Calculated properties

compound & space group & functional & remark & result \\
\hline
monoclinic Ti₄Se₅S₃ & Pm & r2SCAN+rVV10 & - & DOS near EF (about ±0.4 eV) 0.252 states/eV per atom \\
orthorhombic Ag₇Ga & Fmmm & DFT-HSE06 & - & formation energy per atom -0.01 eV/atom \\
Ru2CoPt4Cu & P4/mmm & PET-OMat-S (machine-learned potential) & without LO-TO splitting & highest Γ-point phonon frequency 217 cm⁻¹ \\
tetragonal cadmium aluminate & P-42m & QSGW & - & computed energy band gap 6.11 eV \\
Na2AgAuTe2 & P-6m2 & DFT-HSE06 & - & lowest optical phonon frequency at Γ (imaginary shown as negative) 10.28 cm⁻¹ \\
rhombohedral cobalt(III) sulfide & R-3c & DFT-HSE06 & doubtful & computed energy band gap 0.61 eV \\
Mn4Ni5 & I4/mmm & MEAM (force field) & not the ground state & atomic volume 11.6 Å^3/atom \\
Co3Pt2Cu & C2/m & MACE-MPA-0 (machine-learned potential) & - & lowest optical phonon frequency at Γ (imaginary shown as negative) 83.81 cm⁻¹ \\
Zn7STe6 & I-4m2 & DFT-HSE06 & - & computed lowest direct bandgap 2.107 eV \\
monoclinic AsSb & P2₁/m & PBEsol+D3(BJ) & - & DOS near EF (about ±0.2 eV) 0.199 states/eV per atom; average band velocity magnitude at EF 6.065 10⁵ m/s \\
Fe4SiGe3 & Im-3m & DFT-r2SCAN & doubtful & DOS near EF (about ±0.2 eV) 0.206 states/eV per atom \\
orthorhombic Ni₂CuAgIn₂ & Amm2 & DFT-PBEsol & - & DOS near EF (about ±0.2 eV) 0.468 states/eV per atom \\